DFT results

crystal & system & functional & remark & infrared intensity (per cell, field normal to the surface) [km/mol] \\
\hline
Si(110) slab with H atoms on the remaining surface sites & band of the Si-H stretch of SiH bonded to Ge and two Si (one mode per cell) at the reacting site before the step SiH4(g) → SiH3* + H* (at two bonded surface atoms (bare Ge and bare Ge)), slab model with a cell area of 1.3 nm² & rev-vdW-DF2 & not checked against measurements & 10 \\
a-SiO₂ terminated by OH at an areal density of 4.1 nm⁻² & band of the umbrella of CH3 bonded to Si (2 modes per cell) at the reacting site after the step O-H* + SiMe3Cl → O-SiMe2Cl* + CH4, slab model with a cell area of 1.5 nm² & r2SCAN+rVV10 & not checked against measurements; one small patch, and a learned potential made the glass; the product may have lower forms & 24 \\